[r2SCAN with semicore states] a-InGaZnO4 at a low density of 5.24 g/cm³, In atom (bonded to 5 O at 2.02 to 2.36 Å), quenched sample no. 4, free of defects (remark: such values missed their lab check, which had only other elements; a learned potential made the glass): quadrupole coupling C_Q of ¹¹⁵In = 161 MHz